1. HF attack on a SiH2F-GeH3 cluster representing SiGe with Si–Ge bond rupture in aqueous medium, explicit solvation by 3 further H2O, 1 mol dm⁻³ etchant, by an associative mechanism: ωB97M-V/C-PCM//B3LYP-D4 (remark: this method missed its lab check) Gibbs energy of the product complex relative to the separated reactants (25 °C) -74.5 kJ/mol
2. amorphous InGaZnO4 of low density (5.53 g/cm³), In atom (with a share of the trapped electrons; neighbours O at 2.16, 2.18, 2.18 and 2.34 Å; nearest metal Zn at 2.57 Å; 2.91 Å from the defect) at interstitial H (charge -1; as a hydroxyl; nearest metals Ga at 2.4 Å, Zn at 2.5 Å, Ga at 2.7 Å, In at 2.9 Å and Zn at 3.0 Å): LAK on r2SCAN geometries (remark: such values missed their lab check, which had only other elements; a learned potential made the glass; metals trap two of the electrons, and in HSE06 such forms are almost never as stable as charge +1; includes a lasting rearrangement of the glass) quadrupole coupling C_Q of ¹¹⁵In -355 MHz, field-gradient asymmetry η 0.25
3. H-terminated Si0.5Ge0.5(100)-(2×1) (one H per dimer atom), recoil ejection of GeH from the surface, kick along the outward normal to the group GeH as a whole, which has 2 Ge-Ge and 1 Ge-Si bonds to the surface and whose Ge lies 1.45 Å below the highest atom, 1.22 nm² cell at 0 K: RPBE on r2SCAN geometries (remark: not checked against measurements) frozen-atom removal energy (to take neutral GeH far away with every atom frozen) 5.15 eV
4. 2×1-reconstructed (100) face of silicon with one hydrogen atom chemisorbed on every dimer atom, loss peak (mostly the Si-H stretch of SiH bonded to three Si) in the infrared difference spectrum (after less before, reacting groups only, field normal to the surface, 20 cm-1 line width) of the step Si-H* + Si(nPr)Cl3 → Si-Si(nPr)Cl2* + HCl, in-plane cell area of 1.2 nm²: r2SCAN+rVV10 (remark: not checked against measurements; this method's intensities are noisy on Si and Ge, and weak ones by twofold or more; the product may have lower forms) infrared intensity lost (per cell, as that of one line of the same height) 53 km/mol
5. Cu self-diffusion along the Σ13 (320)[001] symmetric tilt grain boundary in fcc Cu: RPBE (remark: the same calculation in r2SCAN missed its lab check) formation energy of the Cu vacancy 0.19 eV, formation energy of the Cu self-interstitial 0.25 eV
6. homogeneous gas reaction MoO2Cl2 + Si2H6 → MoO(SiH3O)(SiH3)Cl2 (addition route): PW6B95-D3(BJ)//ωB97X-D3(BJ) (remark: not checked against measurements) reaction enthalpy at 298 K -62.5 kJ/mol
7. amorphous Si3N4 with 4.3 NH2 and 4.3 NH per nm², reaction OctSH → C8H17S* + H* (by S-H scission, opening one of the surface's Si-N bonds; OctSH = 1-octanethiol), 2.33 nm² cell, gas at 10 Pa: transition-state theory on HSE06-D3(BJ)//r2SCAN+rVV10 (remark: r2SCAN+rVV10 missed its lab check on sticking probabilities; its edge-sharing tetrahedra may be unusually reactive; one patch of a glass that a learned potential made; the slab has a lower form; with estimated vibrations) log10 of the rate constant of the reaction from the adsorbed state in s⁻¹ (250 °C) 1.8
8. RbTe6 in C2/c, r2SCAN cell and atomic positions, with c > a > b: r2SCAN + Boltzmann transport with a constant mean free path (remark: this method missed its lab check; without dispersion, so weakly bound layers or chains may lie too far apart; so anisotropic that a polycrystal's value can lie far from the mean; numerically unsure, as it hardly conducts in one direction) ordinary weak-field Hall coefficient at 295 K (negative if electron-like) (averaged over directions) 67.6 ×10⁻¹⁰ m³/C
9. amorphous oxide with a metal composition of In:Ga:Zn = 1:3:6, O atom (bonded to 1 In and 2 Zn; to 1 In and 3 Zn without the defect; 3.92 Å from the defect) at an O vacancy (charge +2; the missing O was bonded to 1 In and 2 Zn; nearest metals In at 2.1 Å, Zn at 2.3 Å, Zn at 3.0 Å, Ga at 3.3 Å and Zn at 3.4 Å): HSE06 on r2SCAN geometries (remark: such values missed their lab check; a learned potential made the glass) quadrupole coupling C_Q of ¹⁷O 5.13 MHz
10. antiperovskite Sc3PbB, r2SCAN-relaxed structure: HSE06 mean Fermi velocity 2.91 ×10⁵ m/s
11. a 4-atom Co cluster on Ru(0001), lowest form found, unreacted with the surface: r2SCAN+rVV10 (remark: this method missed its lab check; the program warned about an electronic state) binding energy per atom against isolated adatoms (positive if bound) 0.32 eV, energy to detach one atom as an isolated adatom 0.50 eV, binding energy per atom against free atoms (positive if bound) 4.34 eV, energy to split into adsorbed clusters of 2 and 2 atoms 0.87 eV
12. bare W(110) surface, reaction [C5H14NSi]* + HfI4 → I* + [C5H14NSi]HfI3* at a full inhibitor layer of (dimethylamino)trimethylsilane (bound by SiMe3(NMe2) → SiC5H14N* + ½ H2; 2.0 per nm²), cell footprint 1.48 nm², gas pressure set to 10 Pa: transition-state theory on optB88-vdW//r2SCAN+rVV10 (remark: not checked against measurements; the top may be a constrained point on the way into the layer; with estimated vibrations) log10 of the rate constant of the reaction from the adsorbed state in s⁻¹ (250 °C) 0.1